Simulation summary

Crystal  Space group  Case  Theory  Remark  Direction-averaged optical dielectric constant  Zero-frequency electronic refractive index (directional average)
triclinic CsKSb2SSe3  P1, triclinic  (001) plane strained biaxially by -1.5%  r2SCAN+D3(BJ)-ATM  -  5.222  2.285
orthorhombic In3GaP4  Amm2, orthorhombic  -  r2SCAN+D3(BJ)-ATM  doubtful  8.977  2.996
GeMg4SeTe4  I4/mmm  at 4 GPa  PBEsol  doubtful  14.34  3.787
tetragonal Ga2SiSe  I-42d, tetragonal  -  r2SCAN  -  11.05  3.324
In2TeS4  I4/m  -  EV93  -  6.655  2.580
Cu2InGaO4  C2/m  -  PBEsol  doubtful  5.671  2.381
BaSr3S4  Cmmm  -  r2SCAN  -  4.316  2.077
triclinic CaBr4  P-1, triclinic  -  r2SCAN  -  4.348  2.085